Simulation summary

HSE06 hybrid DFT predicts that triclinic Ga6AlTcSi8O28 [P1] has a computed band gap of 3.3 eV.